Simulation summary

1. Y2Pd2Al [Immm]: r²SCAN orbital-resolved DOS at E$_F$ for Y 4d (eV⁻¹ per Y atom) 0.67, orbital-resolved DOS at E$_F$ for Pd 4d (eV⁻¹ per Pd atom) 0.19, orbital-resolved DOS at E$_F$ for Al 3p (eV⁻¹ per Al atom) 0.73
2. HfNi$_2$Ti$_3$ [Cmcm]: r²SCAN orbital-resolved DOS at E$_F$ for Hf 5d (eV⁻¹ per Hf atom) 0.93, orbital-resolved DOS at E$_F$ for Ti 3d (eV⁻¹ per Ti atom) 1.01, orbital-resolved DOS at E$_F$ for Ni 3d (eV⁻¹ per Ni atom) 0.33
3. CaSn$_8$Sr$_2$ [C2/m]: r²SCAN orbital-resolved DOS at E$_F$ for Sr 4d (eV⁻¹ per Sr atom) 0.23, orbital-resolved DOS at E$_F$ for Ca 3d (eV⁻¹ per Ca atom) 0.25, orbital-resolved DOS at E$_F$ for Sn 5s (eV⁻¹ per Sn atom) 0.034, orbital-resolved DOS at E$_F$ for Sn 5p (eV⁻¹ per Sn atom) 0.30
4. CoGa$_8$Zr$_2$ [P4/mmm]: r²SCAN orbital-resolved DOS at E$_F$ for Zr 4d (eV⁻¹ per Zr atom) 0.49, orbital-resolved DOS at E$_F$ for Co 3d (eV⁻¹ per Co atom) 0.64, orbital-resolved DOS at E$_F$ for Ga 4s (eV⁻¹ per Ga atom) 0.084, orbital-resolved DOS at E$_F$ for Ga 4p (eV⁻¹ per Ga atom) 0.19
5. NiY$_6$Zn$_5$ [Cmmm]: r²SCAN orbital-resolved DOS at E$_F$ for Y 4d (eV⁻¹ per Y atom) 0.96, orbital-resolved DOS at E$_F$ for Ni 3d (eV⁻¹ per Ni atom) 0.34, orbital-resolved DOS at E$_F$ for Zn 3d (eV⁻¹ per Zn atom) 0.015
6. Al$_4$Ba$_2$CuPd [Amm2]: r²SCAN orbital-resolved DOS at E$_F$ for Ba 5d (eV⁻¹ per Ba atom) 0.62, orbital-resolved DOS at E$_F$ for Pd 4d (eV⁻¹ per Pd atom) 0.18, orbital-resolved DOS at E$_F$ for Cu 3d (eV⁻¹ per Cu atom) 0.095, orbital-resolved DOS at E$_F$ for Al 3p (eV⁻¹ per Al atom) 0.46
7. Bi$_3$Se$_4$ [C2/m]: r2SCAN+rVV10 orbital-resolved DOS at E$_F$ for Bi 6s (eV⁻¹ per Bi atom) 0.006, orbital-resolved DOS at E$_F$ for Bi 6p (eV⁻¹ per Bi atom) 0.51, orbital-resolved DOS at E$_F$ for Se 4p (eV⁻¹ per Se atom) 0.093
8. MgMnB4 [P6/mmm]: r²SCAN orbital-resolved DOS at E$_F$ for Mn 3d (eV⁻¹ per Mn atom) 0.57, orbital-resolved DOS at E$_F$ for B 2p (eV⁻¹ per B atom) 0.24
9. AgAu7Zn2 [I4/mmm]: r²SCAN orbital-resolved DOS at E$_F$ for Ag 4d (eV⁻¹ per Ag atom) 0.041, orbital-resolved DOS at E$_F$ for Au 5d (eV⁻¹ per Au atom) 0.063, orbital-resolved DOS at E$_F$ for Zn 3d (eV⁻¹ per Zn atom) 0.006
10. Au$_2$SnY$_2$ [P4$_2$/mnm]: r²SCAN orbital-resolved DOS at E$_F$ for Y 4d (eV⁻¹ per Y atom) 0.46, orbital-resolved DOS at E$_F$ for Au 5d (eV⁻¹ per Au atom) 0.037, orbital-resolved DOS at E$_F$ for Sn 5s (eV⁻¹ per Sn atom) 0.028, orbital-resolved DOS at E$_F$ for Sn 5p (eV⁻¹ per Sn atom) 0.27
11. Fe$_2$MnSe$_4$ [C2/m]: r²SCAN orbital-resolved DOS at E$_F$ for Mn 3d (eV⁻¹ per Mn atom) 0.025, orbital-resolved DOS at E$_F$ for Fe 3d (eV⁻¹ per Fe atom) 0.24, orbital-resolved DOS at E$_F$ for Se 4p (eV⁻¹ per Se atom) 0.054
12. Ag$_3$Ba$_3$Sn$_8$ [C2/m]: r²SCAN orbital-resolved DOS at E$_F$ for Ba 5d (eV⁻¹ per Ba atom) 0.30, orbital-resolved DOS at E$_F$ for Ag 4d (eV⁻¹ per Ag atom) 0.045, orbital-resolved DOS at E$_F$ for Sn 5s (eV⁻¹ per Sn atom) 0.050, orbital-resolved DOS at E$_F$ for Sn 5p (eV⁻¹ per Sn atom) 0.33
13. Rh$_5$Y$_6$Zn [Immm]: r²SCAN orbital-resolved DOS at E$_F$ for Y 4d (eV⁻¹ per Y atom) 0.43, orbital-resolved DOS at E$_F$ for Rh 4d (eV⁻¹ per Rh atom) 0.38, orbital-resolved DOS at E$_F$ for Zn 3d (eV⁻¹ per Zn atom) 0.012
14. Al$_3$Y$_4$Zn [P4/mmm]: r²SCAN orbital-resolved DOS at E$_F$ for Y 4d (eV⁻¹ per Y atom) 0.60, orbital-resolved DOS at E$_F$ for Zn 3d (eV⁻¹ per Zn atom) 0.015, orbital-resolved DOS at E$_F$ for Al 3p (eV⁻¹ per Al atom) 0.19
15. FeNb$_3$Se$_{10}$ [Pm]: r2SCAN+rVV10 orbital-resolved DOS at E$_F$ for Fe 3d (eV⁻¹ per Fe atom) 0.56, orbital-resolved DOS at E$_F$ for Nb 4d (eV⁻¹ per Nb atom) 0.47, orbital-resolved DOS at E$_F$ for Se 4p (eV⁻¹ per Se atom) 0.19
16. As$_2$CuTi [P4/nmm]: r²SCAN orbital-resolved DOS at E$_F$ for Ti 3d (eV⁻¹ per Ti atom) 1.34, orbital-resolved DOS at E$_F$ for Cu 3d (eV⁻¹ per Cu atom) 0.076, orbital-resolved DOS at E$_F$ for As 4s (eV⁻¹ per As atom) 0.030, orbital-resolved DOS at E$_F$ for As 4p (eV⁻¹ per As atom) 0.14